Computed values

BaSn5 [P6/mmm], (11-20) face, t_film = 8.0 Å by PET-OMAD-S (machine-learned potential) => γ_surf 0.5 J/m^2
ordered TaPtS0.5Se3.5 [Pm] by GGA-PBEsol (remark: doubtful: it includes the strain energy of another functional's geometry) => ΔEf -0.6 eV per atom
MoVSe4 [P-6m2], Bi substituting for Mo, 1 in 4 by PBE+D3(BJ) => DOS near EF (about ±0.4 eV) 0.545 states/eV per atom, spin polarisation near the Fermi level -17.38 %, total spin moment ms of the cell 3.333 μB, maximum site-projected spin moment 0.849 μB
CdAlGaS4 [I-4] by LAK => theoretical energy band gap 3.5 eV
TaNbO5 [P2/m], Zr-on-Ta substitution, 1 of 4 replaced by PET-MAD-S 1.6 (machine-learned potential) => ΔE_sub 0.4 eV
TiNbSi4 [F222], (110) face, t_film = 4.1 Å by r²SCAN => work function Φ 4.1 eV
Zn7Hg2S3Te6 [Cm] by r²SCAN => reciprocal of the direction-averaged inverse hole effective mass 0.198 m₀, mixing energy relative to Hg3STe2 and Zn3STe2 in the P3m1 structure 7.171 meV atom⁻¹
Sc2In3AlN6 [Pm], neutral Sc vacancy (site 1 of 2), 24-atom cell, chemical potentials of the pure elements by WC (remark: doubtful: it includes the strain energy of another functional's geometry) => defect formation enthalpy ΔHf 8.9 eV